| Crystal | Space group | Case | Functional | Remark | Isotropic ⁹¹Zr hyperfine coupling a [MHz] |
|---|---|---|---|---|---|
| baddeleyite (ZrO2) | - | complex formed by F on the O site and Ga on the Zr site (FO–GaZr), charge +1, spin 1/2, on the O site with 3 Zr at a mean 2.09 Å, about C1 symmetry, nucleus: Zr with 7 O at 2.04 to 2.33 Å, 2.33 Å from the atom with the most spin | PBEsol on HSE06 geometries | a lower, rearranged state exists; the isotropic part is numerically unsure by about 3 MHz; the isotropic part lacks core polarization | 6.93 |
| HfZrO4 | Pc | Si on Hf's site next to Sr on Hf's site, polar orthorhombic phase, Hf and Zr in alternate (001) planes, charge -1, spin 1/2, about C1 symmetry, nucleus: Zr with 7 O at 2.05 to 2.27 Å, 2.27 Å from the atom with the most spin | r2SCAN on HSE06 geometries | this charge is never the stable one; the isotropic part is numerically unsure by about 3 MHz; the isotropic part lacks core polarization; in a test radical the isotropic part was over 25% off the all-electron value | 9.16 |